First-principles data

Q: What does PBEsol ΔSCF on HSE06 geometries give for an O atom (bonded to 2 Si at 1.67 to 1.72 Å and 1 In at 2.28 Å; 4.9 Å from the defect's centre; 1.8 Å into the amorphous SiO2 from the interface) at an O vacancy (charge +2; 0.4 Å into the amorphous SiO2 from the interface) in a stack of amorphous SiO2 on amorphous InGaZnO4 (model 2) (remark: atoms' shifts narrowly missed their lab check; one small model of the interface; includes a wider rearrangement of the stack)?
A: The ΔE_B(O 1s) relative to the same atom in the defect-free system is 1.35 eV, the O 1s core-level shift in the initial-state approximation, with respect to the same atom in the absence of the defect is 1.80 eV and the final-state contribution to the O 1s core-level shift relative to the same atom without the defect is -0.45 eV.

Q: What does HSE06 on r2SCAN+rVV10 geometries give for HfO₂, polar orthorhombic Pca21 structure, O sublattice 1.56% vacant with no charge compensation ((111) film at +2% biaxial strain, Hf32O63 cell, uniform polarization reversal with oxygen crossing the cation planes, through Pbcm) (remark: not checked against measurements)?
A: The polarization reversal barrier is 209.6 meV per formula unit.

Q: What does DD-PBE0 on HSE06 geometries give for a C dopant on a B site in zinc-blende BN (charge 0, spin 1/2, about C3v symmetry, nucleus: B with 4 N at 1.55 to 1.60 Å, 2.56 Å from the atom with the most spin, mean of 6 alike) (remark: this charge is never the stable one)?
A: The isotropic ¹¹B hyperfine coupling constant is 4.49 MHz, the dipolar hyperfine coupling T of ¹¹B (A∥ = a_iso + 2T) is 1.13 MHz, the nuclear quadrupole coupling constant of ¹¹B is 0.46 MHz and the Voronoi spin population of the atom is 0.009 electrons.

Q: What does a collision-limit estimate on r2SCAN-D4//PBE0-D3(BJ) give for the gas-phase reaction MoCl5(NHMe2) → MoCl5 + HNMe2 (remark: not checked against measurements)?
A: The log10 of the upper limit to the high-pressure-limit rate constant (s⁻¹) at 200 °C is 6.9, the log10 of the upper limit to the high-pressure-limit rate constant (s⁻¹) at 300 °C is 8.9 and the log10 of the upper limit to the high-pressure-limit rate constant (s⁻¹) at 400 °C is 10.4.

Q: What does PBEsol ΔSCF on r2SCAN+rVV10 geometries give for a Si atom (bonded to 2 H and 2 Cl) of intact adsorbed SiH2Cl2 on O-covered Ir(111) (0.25 ML, fcc sites, 2×2) (at a coverage of 0.98/nm²) (remark: its lab check passed, but had no case like this; at best metastable, as a reacted form is lower)?
A: The E_B(Si 2p3/2) (E_F = 0, calibrated to one experimental line) is 101.49 eV.

Q: What does HSE06-D3(BJ)//r2SCAN+rVV10 give for the reaction O-H* + HfCl4 → O-HfCl3* + HCl on OH/4H-SiC(0001) (one OH on every first-layer Si) (0.98 nm² surface unit cell) (remark: not checked against measurements; on the hexagonally stacked one of this polytype's two terraces)?
A: The final-state energy with products adsorbed, relative to reactants at infinite separation is -1.57 eV, the reaction energy to the fully separated products, referenced to the separated reactants is -1.18 eV and the ΔE_des (gaseous product) is 0.39 eV.

Task: estimate the LAK on r2SCAN geometries result for a Zn atom (bonded to 4 O at 1.88 to 2.00 Å) in amorphous InGaZnO₄ quenched at 3 K/ps (no defects, quench #8) (remark: such values missed their lab check; a learned potential made the glass).
Answer: zinc-67 quadrupolar coupling C_Q -18.8 MHz

Task: estimate the transition-state theory on optB88-vdW//r2SCAN+rVV10 result for the reaction O-H* + PCl3 → O-PCl2* + HCl on amorphous SiO₂ surface with an OH density of 4.1 nm⁻² (A = 1.45 nm², P = 10 Pa) (remark: r2SCAN+rVV10 missed its lab check on sticking probabilities; one patch of a glass that a learned potential made; the slab has a lower form).
Answer: Arrhenius activation energy of the reaction from the adsorbed state at 250 °C 1.41 eV, log10 of the first-order rate constant for reaction of the adsorbed species, in s⁻¹, at 250 °C -1.3, log10 of the rate constant of the reverse reaction in s⁻¹ at 250 °C 1.1 and log10 of the reactive sticking coefficient at 250 °C -10.4

Q: What does optB88-vdW//r2SCAN+rVV10 give for the reaction aniline → NHPh* + H* (by N-H scission) on bare Cu(110) (1.08 nm² cell) (remark: not checked against measurements)?
A: The reaction energy to the adsorbed products relative to the separated reactants (annealed surface) is -0.92 eV.

Task: estimate the scalar-relativistic Hartree-Fock result for a pair of neutral Y and Mo atoms in vacuum (spin-polarized (unrestricted), lowest state found) (remark: unlike r2SCAN's).
Answer: 2M_S at R = 0.35 Å 3 and 2M_S at R = 1.6 Å 3

Q: What does HSE06 + a hydrogenic model with r2SCAN's band mass give for interstitial C in wurtzite InN in P63mc (remark: an unsure finite-size correction; a lower state may be missing; this method missed its lab check)?
A: The (4+/3+) CTL above the VBM is 0.59 eV, the (4+/3+) CTL below the CBM is 0.09 eV, the (3+/2+) CTL above the VBM is 0.63 eV, the (3+/2+) CTL below the CBM is 0.05 eV, the (2+/+) CTL above the VBM is 0.66 eV and the (2+/+) CTL below the CBM is 0.02 eV.

Task: estimate the scalar-relativistic ωB97M-V result for a pair of neutral Rh and Cs atoms in vacuum (spin-polarized (unrestricted), lowest state found) (remark: unlike r2SCAN's).
Answer: 2M_S at R = 0.7 Å 2

Q: What does r2SCAN on HSE06 geometries give for a Cr dopant on a Si site in β-Si₃N₄ in P6₃/m (charge state 0, S = 1, approximately Cs symmetry)?
A: The combined contribution of all chromium atoms to the net spin magnetisation is 1.86 electrons, the combined contribution of all nitrogen atoms to the net spin magnetisation is 0.08 electrons and the combined contribution of all silicon atoms to the net spin magnetisation is 0.06 electrons.

Task: estimate the r2SCAN+rVV10 result for Gd-substituted polar orthorhombic HfO₂ with Gd on 12.5% of cation sites and 3.12% of the O sites vacant to compensate it ((111)-oriented film, ε = -2% (biaxial), one Hf₂₈Gd₄O₆₂ special quasirandom structure, monodomain, x1 along the long cell axis, x3 along P referenced to fluorite) (remark: not checked against measurements).
Answer: piezoelectric tensor component e33 -1.16 C/m2, piezoelectric tensor component e31 -0.54 C/m2, piezoelectric tensor component e32 -1.07 C/m2, piezoelectric tensor component e15 0.13 C/m2 and piezoelectric tensor component e24 0.65 C/m2

Task: estimate the HSE06 on r2SCAN+rVV10 geometries result for the (010) 180° domain wall in orthorhombic Pca21 ZrO₂ (no reversal of the tetragonal pattern, polar layers displaced by half a cell, a strained -3% and b strained 0% in the plane normal to the polar axis) (remark: not checked against measurements).
Answer: calculated bandgap energy (of a single domain, on the supercell's k-mesh) 5.57 eV, calculated bandgap energy (with the walls, on the supercell's k-mesh) 5.47 eV, valence band maximum relative to that of a single domain 0.06 eV and E_c − E_c(single domain) -0.03 eV

Q: What does harmonic transition-state theory on optB88-vdW//rev-vdW-DF2 give for the surface step CH₃C(O)CHC(CH₂)O* + O* → CH₂C(O)CHC(CH₂)O* + OH* on the (0001) face of cobalt (remark: the same calculation in rev-vdW-DF2 missed its lab check on barriers; the barrier may be too low, as DFT didn't follow the whole path)?
A: The log10 of the forward rate constant in s⁻¹ at 200 °C, per site at unit coverages is 3.1, the log10 of the forward rate constant in s⁻¹ at 300 °C, per site at unit coverages is 4.8, the log10 of the forward rate constant in s⁻¹ at 400 °C, per site at unit coverages is 6.0 and the log10 of the reverse rate constant in s⁻¹ at 300 °C, per site at unit coverages is 7.1.

Task: estimate the r2SCAN with HSE06 band edges result for a Sb dopant on a Sr site in Aurivillius-phase Ta₂Bi₂SrO₉ in Cmc2₁ (remark: the host's gap is unsure).
Answer: (3+/+) CTL above the VBM 1.39 eV and (3+/+) CTL below the CBM 2.38 eV

Q: What does r2SCAN+rVV10 on rescaled rev-vdW-DF2 geometries give for Mo in place of one Ni atom 0.5 Å below the Ni/Si-terminated NiSi(111) surface (axes b < a < c) (remark: the same calculation in rev-vdW-DF2 missed its lab check on pure metals)?
A: The substitution energy of Mo for Ni relative to solid Mo and ferromagnetic bulk Ni is 1.65 eV and the E_segr from a like site at 4.0 Å depth to this site (negative if exothermic) is 0.12 eV.

Q: What does r2SCAN+rVV10 give for one N2 molecule in amorphous SiO2 with one OH group to six Si (modelled as Si36O75H6) (at one cell's lowest site, centred 3.08 Å from the nearest atom of the undisturbed glass, closest contact N to H 2.91 Å, at rest) (remark: the glass is a bond-switching model)?
A: The sum of the net Bader charges of the molecule's atoms is -0.01 e, the bond length of the molecule is 1.113 Å, the max. atomic displ. (host atoms) is 0.07 Å and the strain energy stored in the glass is 0.01 eV.

Q: What does r2SCAN+rVV10 give for the etch step (*Si)3SiH + F2(g) → (*Si)2SiHF + *SiF (F2 breaking the Si-Si back bond) on Si(111) capped by a monolayer of H, one on each topmost Si (surface unit cell of 1.15 nm²)?
A: The reaction ZPE change, ΔZPE_rxn (product minus separated reactants) is 0.08 eV.

Task: estimate the optB88-vdW result for CH₃F on clean C54-TiSi₂(001) (molecular adsorption, coverage 0.64 nm⁻²) (remark: not checked against measurements; the thin slab distorts; the surface is metastable, as it has a lower form).
Answer: adsorption energy, defined as E(adsorbate/surface) − E(surface) − E(free adsorbate) -0.68 eV

Q: What does r2SCAN+rVV10 give for the reaction Zr(CH3)2* + F* + Al(CH3)3(g) → Zr(CH3)3* + AlF(CH3)2(g) at a top Zr atom (originally bonded to 6 F) on amorphous form of ZrF₄ (surface unit cell of 1.39 nm²) (remark: not checked against measurements; one site of one small amorphous model)?
A: The reaction energy of the ligand uptake step is 0.81 eV.

Q: What does r2SCAN+rVV10//rev-vdW-DF2 give for the reaction Ru(cyclo[CH2CHCHCHCHCH])(cymene)* → Ru(cymene)* + cyclo[CH2CHCHCHCHCH]* on Ru(10-15) (cymene: p-cymene) (remark: this method puts whole depositions too far uphill)?
A: The Δ_rE for separately adsorbed species is -0.73 eV.

Q: What does transition-state theory on HSE06-D3(BJ)//r2SCAN+rVV10 give for the reaction O-H* + HfCp2Cl2 → O-Hf(C5H5)Cl2* + CpH (HfCp2Cl2 = dichlorobis(cyclopentadienyl)hafnium) at a full inhibitor layer of (dimethylamino)trimethylsilane (bound by SiMe3(NMe2) + H* → SiC3H9* + C2H7N; 2.5 per nm²) on amorphous HfO₂ surface with an OH density of 6.7 nm⁻² (A = 1.19 nm², P = 10 Pa) (remark: not checked against measurements; from a constrained structure, not a true saddle; one patch of a glass that a learned potential made; other bonds change too; with estimated vibrations)?
A: The base-10 logarithm of the per-site net rate in s⁻¹ at 150 °C, assuming no competing reactions is -27.2, the base-10 logarithm of the per-site net rate in s⁻¹ at 250 °C, assuming no competing reactions is -22.4 and the base-10 logarithm of the per-site net rate in s⁻¹ at 350 °C, assuming no competing reactions is -19.2.

Q: What does r2SCAN ΔSCF give for a metal with a share of the trapped electrons at an O vacancy holding one H (charge -1; with two electrons trapped on metals) in amorphous multicomponent oxide with In, Ga and Zn cations in a mole ratio of 10:1:1 (remark: not checked against measurements; a learned potential made the glass; most sites may ionize in a larger cell; some sites include a lasting rearrangement of the glass; most sites are probably less stable than at charge +1)?
A: The 1σ width of the In 3d core-level shift (CLS) distribution for the 11 sites where that species is In is 0.29 eV.

Q: What does HSE06 + one-dimensional multiphonon theory give for a Si interstitial in zinc-blende SiGe in F4̄3m (atomically ordered alloy, net magnetization 1 μB/cell (q = +1), 0 μB/cell (q = 0)) (remark: one charge is never the lowest (negative U); one vibration describes it poorly; from an extrapolated curve; other routes probably dominate; such values missed their lab check badly, and real capture can be far faster)?
A: The direct MPE electron capture cross section at 300 K (initial charge +1) is 5.8e-20 cm², the direct MPE electron capture cross section at 150 K (initial charge +1) is 2.2e-23 cm², the direct MPE electron capture cross section at 450 K (initial charge +1) is 2.7e-18 cm², the electron trapping coefficient at 300 K via direct multiphonon emission, trap charge state +1 prior to capture is 1.2e-12 cm³/s and the activation energy of the electron capture cross-section near 300 K, charge state +1 is 0.27 eV.

Task: estimate the RPBE//rev-vdW-DF2 result for Ti(NH₂)F on the mixed nitrogen/titanium-terminated TiN (100) surface (remark: the same calculation in rev-vdW-DF2 missed its lab check).
Answer: reaction energy to form it from solid titanium and gaseous HF, NH₃ and H₂ -1.90 eV

Q: What does RPBE//rev-vdW-DF2 give for an adlayer of CH2CHCH2 on Ni-terminated δ-Ni2Si(100) (axes b < a < c) (1.05 nm² cell) (remark: not checked against measurements)?
A: The average formation energy per adsorbed species at 6.7 per square nanometre, relative to CH₄ and H₂ in the gas phase is 4.24 eV.

Q: What does r2SCAN+rVV10 give for polar orthorhombic (Pca21) ZrO₂ with Ge on 6.25% of the cation sites ((111)-oriented film, ε = -1% (biaxial), one Zr₃₀Ge₂O₆₄ special quasirandom structure, monodomain, x1 along the long cell axis, x3 along P referenced to fluorite) (remark: not checked against measurements)?
A: The elastic tensor component C11 is 333 GPa, the elastic tensor component C22 is 374 GPa, the elastic tensor component C33 is 380 GPa, the elastic tensor component C23 is 131 GPa, the elastic tensor component C13 is 107 GPa and the elastic tensor component C12 is 131 GPa.

Q: What does B2GP-PLYP-D3(BJ)//ωB97X-D3(BJ) give for the gas-phase dissociation SnBr2I → SnBrI + Br (remark: not checked against measurements)?
A: The bond strength (BDE, 0 K) is 1.48 eV.

Task: estimate the scalar-relativistic r2SCAN result for a pair of neutral Ni and Rh atoms in vacuum (lowest electronic state found, relative to the separated-atom limit) (remark: not checked against measurements).
Answer: potential energy of interaction with the atoms 1.3 Å apart 24.93 eV, potential energy of interaction with the atoms 1.4 Å apart 14.15 eV, potential energy of interaction with the atoms 1.5 Å apart 7.374 eV, potential energy of interaction with the atoms 1.6 Å apart 3.117 eV, potential energy of interaction with the atoms 1.8 Å apart -0.935 eV and potential energy of interaction with the atoms 2 Å apart -2.127 eV

Task: estimate the RPBE on rescaled r2SCAN geometries result for the V_N–H complex in VN in P6̄m2 (H coordinated by 6 V and 8 N, vacancy formation energy included, H referenced to H₂ gas and removed N to elemental N) (remark: not checked against measurements).
Answer: solution energy without ZPE correction 3.13 eV and dissolution energy with r2SCAN zero-point correction 3.17 eV